Simulation summary

formula & case & method & remark & harmonic wavenumber [cm-1] & harmonic wavenumber with D in place of H [cm-1] \\
\hline
α-cristobalite SiO2(101) surface with 4.9 single silanol groups per nm² & band of the Si-O stretch of OH bonded to Si (mixed with the bend of OH bonded to Si; motion of the slab's own bonds; the lower in wavenumber of 2 such; one mode per cell) at the reacting site after the step O-HfCl3* + iPrOH → O-HfCl2(OiPr)* + HCl (earlier: HfCl4 binds at O-H and loses Cl as HCl), cell area 1.6 nm² & r2SCAN+rVV10 & such values missed their lab check in r2SCAN+rVV10; the product may have lower forms & 930 & 938 \\